Calculated properties

| Formula | Space group | System | Functional | Work function [eV] |
|---|---|---|---|---|
| MoB2 (molybdenum diboride) | No. 166 | (10-17) face | GGA-PBEsol | 4.8 |
| SrNbO3 (100) | No. 74 | - | r²SCAN | 3.6 |
| BaCaHg4 (11-24) | No. 191 | - | r²SCAN | 3.0 |
| MgPtGe (100) | No. 62 | - | r²SCAN | 3.6 |
| YSc2O4 | Cmcm | (130) surface | r²SCAN | 2.6 |
| CaCu2Si2 (102) | No. 139 | - | r²SCAN | 3.5 |
| PrHg6 (102) | No. 123 | - | r²SCAN | 3.8 |
| CaCu2Ga8 | I4/mmm | (101) surface | r²SCAN | 3.9 |
| In3Se4 (0001) | No. 166 | - | r²SCAN | 5.1 |
| YCu2Si2 (101) | No. 139 | - | r²SCAN | 3.1 |
| CsAuZn (11-20) | No. 166 | - | r²SCAN | 2.3 |
| KGa3Al2SnP6 (11-20) | No. 186 | - | r²SCAN | 4.6 |
| LiLaMg2 (130) | No. 63 | - | r²SCAN | 3.1 |
| Mo2B (dimolybdenum boride) | No. 87 | (332) face | r²SCAN | 4.5 |
| RhPdAl2 | Fm-3m | (110) surface | r²SCAN | 4.9 |
| ScHfB4 | P6/mmm | (10-12) surface | r²SCAN | 4.0 |
| HgTe2 (100) | No. 205 | - | r2SCAN+rVV10 | 4.7 |
| Ba2HfNbO6 (210) | No. 225 | - | GGA-PBEsol | 1.8 |
| HfZrC | C2/m | (101) surface | r²SCAN | 3.6 |
| Zr2S (20-21) | No. 194 | - | r²SCAN | 4.0 |
| CuTi3S6 (0001) | No. 148 | - | r²SCAN | 4.7 |
| TiGe2 | P6222 | (10-10) surface | r²SCAN | 4.0 |
| Ta6Zn7 (11-26) | No. 166 | - | r²SCAN | 4.4 |
| Zr4Si7 (113) | No. 115 | - | r²SCAN | 4.2 |
| Mg3Hg | Pm-3m | (221) surface | r²SCAN | 3.8 |
| Ta2WRu | Fm-3m | (110) surface | r²SCAN | 4.7 |
| TiV2C3 | P-3m1 | (01-12) surface | GGA-PBEsol | 4.2 |
| Tb2InGe2 (211) | No. 127 | - | r²SCAN | 3.9 |
| WOI4 (210) | No. 87 | - | r²SCAN | 5.7 |
| spinel LiTi2O4 (310) | No. 227 | - | r²SCAN | 3.3 |
| K2YO2 | P-3m1 | (01-12) surface | r²SCAN | 2.3 |
| AuGa2 | Fm-3m | (100) surface | r²SCAN | 4.6 |